DFT results

crystal  symmetry  case  theory  V/N [A^3/atom]
ClEuF  P4/nmm, No. 129  -  PBEsol  18
Ag2Al7Ca2La  R-3m, No. 166  -  r²SCAN  20
AgCu5Ru2  P3m1, No. 156  under uniaxial strain of -3% in the [0001] direction  LAK  14
Co3NiSi8  Cmmm, No. 65  (001) plane strained biaxially by -0.8%  LDA  12